Computed values

At the r2SCAN level, orthorhombic Y<sub>3</sub>O<sub>4</sub>Br (space group Cmcm, No. 63) shows an ε<sub>∞</sub> (r2SCAN) of 3.78. According to PET-MAD, a (0 0 1)-oriented tetragonal Au<sub>3</sub>ThN surface (space group P4/nmm, No. 129) has a MLIP transition-state energy for H<sub>2</sub> dissociation on MLIP-relaxed structures of 0.70 eV, a non-dissociative H<sub>2</sub> adsorption energy for structures optimised and evaluated with a machine-learning interatomic potential of -0.14 eV and a MLIP energy of adjacent coadsorbed H<sub>2</sub> fragments (MLIP-relaxed structures) of 0.12 eV. At the HSE06 defect energies in mass-action equilibrium level, lithium-doped Cu<sub>2</sub>O with a dopant concentration of 10^15 cm⁻³, grown at 600 °C and anion share 1 (remark: an upper limit) shows a log10 of the number of compensating elementary charges per cm³ of 12. At the r2SCAN level, orthorhombic TaO<sub>5</sub>As (space group Pca2<sub>1</sub>, No. 29) shows a total (electronic + ionic) dielectric constant of 16. According to r2SCAN, orthorhombic CaLiH<sub>3</sub> (space group Pnma, No. 62) has a total magnetic moment per atom of 0.0 μ_B/atom. At the HSE (33% exact exchange) level, a cubic GaN–AlN alloy (24% AlN, [Mg] = 10^16 cm⁻³) grown at 920 °C and anion share 1 shows an acceptor level E<sub>A</sub> of 0.526 eV. At the r2SCAN level, rhombohedral ScTbP<sub>2</sub> (space group R-3m, No. 166) shows a volume per atom of 21 Å³/atom. At the vdW-DF-cx level, monoclinic SrGeCl<sub>4</sub> (space group P2/c, No. 13) shows a volume per atom of 26 Å³/atom. According to HSE06, monoclinic sodium orthosilicate (space group C2/c, No. 15) has a calculated electronic band gap of 4.9 eV. At the r2SCAN+rVV10 level, delafossite YCuO2 (space group R-3m) shows a volume per atom of 15 Å³/atom. According to r2SCAN, the (010) surface of CeOs2RhB2 (space group Cmmm) (another cut) has an E<sub>surf</sub> of 2.2 J/m2. According to HSE06, orthorhombic AlNaK<sub>2</sub>P<sub>2</sub> (space group Ibam, No. 72) has a calculated electronic band gap of 2.4 eV. According to PBE, H in a dilute Cu–Ti alloy (100 ppm Ti) at 300 °C has a migration energy barrier of 0.355 eV and a binding energy of the trapping center of 0.177 eV. At the band alignment in G0W0 (on r2SCAN's bands) level, the (0001) surface of KAs4O6Cl (space group P6/mmm) shows a G0W0 ionization potential of the most stable surface of 7.87 eV and a G0W0 electron affinity of 2.11 eV. According to r2SCAN+rVV10, trigonal SnIn<sub>3</sub>I<sub>5</sub> (space group P-3m1, No. 164) has an E<sub>f</sub> of -0.4 eV per atom. At the r2SCAN level, tetragonal PtCs<sub>3</sub>H<sub>5</sub> (space group P4/mbm, No. 127) shows a density of 4.80 g/cm^3, a formation energy with respect to competing phases of 3 meV/atom and a cohesive energy of the solid of 2.59 eV per atom. According to r2SCAN+rVV10, BeInGaTe4 (space group I-4) has an E<sub>f</sub> of -0.4 eV per atom. According to r2SCAN, orthorhombic Ni<sub>2</sub>TbB<sub>6</sub> (space group Immm, No. 71) has a volume per atom of 9 Å³/atom. At the PBE level, a (1 0 0)-oriented cubic SnTh surface (space group Fm-3m, No. 225) shows an E<sub>surf</sub> of 0.7 J/m2. At the VASP (PBEsol) level, ZnTe with 10% CdTe, doped with 10^17.5 cm⁻³ As, grown at 500 °C with anion share 0 shows a log10 of the hole concentration in cm⁻³ of 17.42 and a dopant supersaturation of -0.721 eV. According to r2SCAN, for its lowest face, orthorhombic thulium borate (space group Cmcm, No. 63) (remark: 4f levels left out) has a surface formation energy per unit area of 0.84 J/m2 and an ionisation energy (IE) for this crystal face of 6.53 eV. At the PBE level, a (10-11)-oriented hexagonal CuNiLa surface (space group P-6m2, No. 187) shows a PBE E<sub>a</sub> for dissociative adsorption of NH<sub>3</sub>(g) of 0.18 eV, a PBE energy barrier for NH<sub>3</sub> dissociation from the molecularly adsorbed state of 0.80 eV, an E<sub>TS</sub> (NH<sub>3</sub> dissociation, PBE) of 0.18 eV, a molecular adsorption energy of NH<sub>3</sub> (PBE) of -0.62 eV and an E<sub>ads</sub>(dissociated NH<sub>3</sub>, adjacent fragments, PBE) of -0.94 eV. According to our DFT code (PBEsol), Si: the Si(001) surface with 3 Ge and 1 Si added, structure e175e2 has an energy referenced to the starting point of -1.74 eV. At the r2SCAN level, monoclinic Nb<sub>2</sub>BaCs<sub>2</sub>O<sub>7</sub> (space group C2/m, No. 12) shows a density of 5.81 g/cm^3, a formation energy with respect to competing phases of -6 meV/atom and a cohesive energy of the solid of 5.85 eV per atom.